Simulation summary

Ir7Cu [Fm-3m], neutral Ir-on-Cu antisite, 32-atom cell
functional: DFT-PBEsol
mean density of states in a window of roughly ±0.4 eV centred on EF: 1.012 states/eV per atom

tetragonal AlPt2Mn [P4/mmm]
functional: DFT-HSE06
remark: not the ground state
mean density of states in a window of roughly ±0.2 eV centred on EF: 0.199 states/eV per atom
spin polarization around the Fermi energy: 3.84 %
max. atomic spin moment ms: 4.342 Bohr magnetons

rhombohedral ordered YP0.8Sb0.2(11-20) surface [R-3m], 8.0 Å film
functional: rev-vdW-DF2
WF: 3.94 eV

La5Ni2Al [Fmmm], Fe substituting for Ni, 1 in 8
functional: DFT-r2SCAN
remark: doubtful: a missing or small moment may come from starting with too little spin, or none
substitution energy: 1.48 eV

Zn2TiO4 [P4322], Cu substituting for Zn (6-fold site), 1 in 8
functional: BEEF-vdW
total spin moment per cell: 0.999 Bohr magnetons
max. atomic spin moment ms: 0.587 Bohr magnetons

zirconium disulfide, Se incorporated on the S sublattice in a sheet, 2.08% Se
functional: DFT-HSE06
computed width of the largest electronic gap close to EF: 2.015 eV
computed highest occupied to lowest unoccupied eigenvalue gap: 2.015 eV

hexagonal dihafnium sulfide [P63/mmc], Pd incorporated on the Hf sublattice, 3.57% Pd
functional: DFT-r2SCAN
mean density of states in a window of roughly ±0.4 eV centred on EF: 0.381 states/eV per atom

hexagonal AgTi4C3 [P63/mmc], Cu incorporated on the Ag sublattice, 25% Cu
functional: DFT (LDA)
mean density of states in a window of roughly ±0.4 eV centred on EF: 0.479 states/eV per atom

monoclinic Pd3Pt2Fe4(001) surface [C2/m], 15.3 Å film
functional: r²SCAN+rVV10
remark: doubtful: it includes the strain energy of another functional's geometry
specific surface energy: 2.28 J m⁻²

SrRhPF [P4/nmm], In substituting for Rh, 1 in 8
functional: vdW-DF3-opt1
remark: doubtful: it includes the strain energy of another functional's geometry
substitution energy: 2.59 eV

rhombohedral NiPtO2(11-20) surface [R-3m], 8.5 Å film
functional: DFT-HSE06
remark: not the ground state; doubtful
WF: 4.86 eV

tetragonal InCd2NaS4(100) surface [I-42m], 15.1 Å film
functional: DFT (LDA)
IP: 5.71 eV

K4ZnSb2 [R-3m], (10-10) surface, 8.6 Å film
functional: HISS+SOC
IP: 2.58 eV

tetragonal AuMoV2(110) surface [P4/mmm], 6.6 Å film
functional: r²SCAN+D3(BJ)+SOC
WF: 4.67 eV

tetragonal PdCoTi2 [P4/mmm], Ta incorporated on the Ti sublattice, 1 in 16
functional: DFT-PBEsol
remark: doubtful
total spin moment per cell: 2.2 Bohr magnetons

cubic Rh6Ca2B(111) surface [Fm-3m], 4.7 Å film
functional: BEEF-vdW
WF: 3.84 eV